Computed values

compound & space group & case & functional & remark & isotropic ⁷³Ge hyperfine coupling a [MHz] & axial ⁷³Ge hyperfine coupling b (A∥ = a + 2b) [MHz] \\
\hline
zinc-blende Si$_{0.5}$Ge$_{0.5}$ & F$\bar{4}$3m, No. 216 & N$_\text{Si}$ defect, an ordered alloy, charge 0, spin 1/2, about Td symmetry, nucleus: Ge with 1 N at 2.13 Å and 3 Si at 2.44 Å, with the most spin, mean of 4 alike & PBEsol on HSE06 geometries & the isotropic part lacks core polarization & -31.3 & -3.06 \\
diamond cubic Si & Fd-3m & Ge on Si's site next to interstitial C, charge -1, spin 1/2, about Cs symmetry, nucleus: Ge with 4 Si at 2.41 to 2.47 Å, part of the defect, 3.97 Å from the atom with the most spin & r2SCAN on HSE06 geometries & the isotropic part lacks core polarization & -0.24 & 0.04 \\